DFT results

Al3 Fe2 Mn1, (101) surface slab, ~8 Å thick ({310} of the parent cubic lattice)
functional: optB86b-vdW
net spin moment: 0.69 μ_B/atom

Ni3 Si4 (P-1)
functional: DFT-r2SCAN
N(E) within ~0.4 eV of E_F: 0.307 states/eV per atom

Cd3 Se4 Zn1 (P-43m), lithium at the zinc position (Li_{Zn}), 1 of 4 replaced
functional: DFT-PBEsol
computed largest E_g near the Fermi energy: 0.815 eV
computed energy separation between the highest filled and lowest empty states: 0.000 eV

Ag2 Mg4 Sr1 (P42/mnm), (001) surface, 6.8-Å-thick slab
functional: DFT-HSE06
remark: doubtful
N(E) within ~0.2 eV of E_F: 0.371 states/eV per atom

Ge1 Hf1 Mo1 (Pnma)
functional: HISS+SOC
computed bandgap: 0.00 eV

Ti7VSi8 (Pmmm), Hf substituting for Ti (site 5 of 5), 14.3% Hf
functional: DFT-PBEsol
N(E) within ~0.4 eV of E_F: 0.606 states/eV per atom

Hf3 Mg1 N5 Zr1 (Cm)
functional: DFT-r2SCAN
N(E) within ~0.4 eV of E_F: 0.202 states/eV per atom
mixing enthalpy with respect to I4/m MgHf4N5 and I4/m MgZr4N5: -1.368 meV/atom

Fe2 Ir3 (R-3m), (10-11) surface, 4.6-Å-thick slab
functional: DFT-r2SCAN
mean NN distance: 2.496 angstrom
film thickness t from the outermost nuclear positions: 4.332 angstrom
minimum distance between any two atoms: 2.410 angstrom

Hg1 Se4 Zn3 (Pmn21)
functional: DFT-HSE06
computed largest E_g near the Fermi energy: 1.614 eV
computed energy separation between the highest filled and lowest empty states: 1.614 eV

Hf3 N4 Ti1 (P4/mmm), neutral hafnium vacancy defect (Vac_{Hf}) (site 2 of 2), supercell of 32 atoms
functional: DFT-PBEsol
N(E) within ~0.4 eV of E_F: 0.338 states/eV per atom

Zr2Co2Al (P4/mbm), (100) surface, 13.7 Å film
functional: SOGGA
N(E) within ~0.2 eV of E_F: 0.864 states/eV per atom

NbMo5 (C2/m), (010) surface, 6.7 Å film
functional: HSE03
work function φ: 4.71 eV

Cr1 P1 Pd1 Pt4 (P4/mmm), neutral palladium vacancy defect (Vac_{Pd}), supercell of 28 atoms
functional: DFT-PBEsol
N(E) within ~0.4 eV of E_F: 0.734 states/eV per atom
spin polarization P close to the Fermi level: 69.14 %
net spin magnetisation per cell: 12.57 Bohr magnetons
maximum site-projected spin moment: 2.981 Bohr magnetons

4H-Ag, substitutional molybdenum atom (Mo_{Ag}) (site 1 of 2), 1 of 36 replaced
functional: DFT-PBEsol
N(E) within ~0.4 eV of E_F: 0.326 states/eV per atom
spin polarization P close to the Fermi level: -4.28 %

Cs2 Cu2 S1 Se1 (Amm2), (010) surface, 10.7-Å-thick slab
functional: DFT-r2SCAN
γ_surf: 0.28 J m-2

S1 Se2 Te1 W2 (P3m1), bromine at the selenium position (Br_{Se}) (site 2 of 2), 1 of 8 replaced
functional: DFT-r2SCAN
remark: doubtful: it includes the strain energy of another functional's geometry
substitution energy: 1.56 eV

BaZn3Ga4 (P4/mmm), Cd substituting for Ga, 1 in 16
functional: DFT-r2SCAN
N(E) within ~0.4 eV of E_F: 0.374 states/eV per atom

C1 Mg1 Ti2 (P63/mmc), (10-10) surface, 13.3-Å-thick slab
functional: AM05
work function φ: 2.36 eV

Mg1 Rh4 Se8 (F-43m), (001) surface, 10.4-Å-thick slab
functional: r2SCAN+SOC
work function φ: 5.60 eV

Hf2TiS4Se2, sheet
functional: HSEsol
ionization potential: 6.35 eV

Ge3 La3 Sc2 (P63/mcm), neutral interstitial nitrogen (N_{i}), supercell of 32 atoms
functional: OFR2
N(E) within ~0.4 eV of E_F: 0.896 states/eV per atom

Br6 Cr1 Mg1 Rb1 (P312), (11-20) surface, 6.6-Å-thick slab
functional: DFT-r2SCAN
net spin moment: 0.33 μ_B/atom

Hf2 O8 Ti1 V1 (Pmmm), neutral oxygen vacancy defect (Va_{O}) (next to 2 Hf and 1 V), supercell of 36 atoms
functional: DFT-HSE06
net spin magnetisation per cell: 5 Bohr magnetons
maximum site-projected spin moment: 1.551 Bohr magnetons

cubic MoC (Fm-3m)
functional: LAK
N(E) within ~0.4 eV of E_F: 0.624 states/eV per atom